Calculated properties

Calculations on Cd3PbSSe3 [P3m1, #156] with DFT-LDA yield a calculated bandgap energy of 0.9 eV.
Calculations on CuCo4WNb2 [Pmmm, #47] with TM yield a calculated bandgap energy of 0.0 eV.
With SOGGA11, we obtain for Nb7Pt [I4/mmm] a calculated bandgap energy of 0.0 eV.
With HSE, we obtain for Pd2ZrSb [P6_3/mmc, #194] (fixed ZrNi2Sb cell) a calculated bandgap energy of 0.0 eV.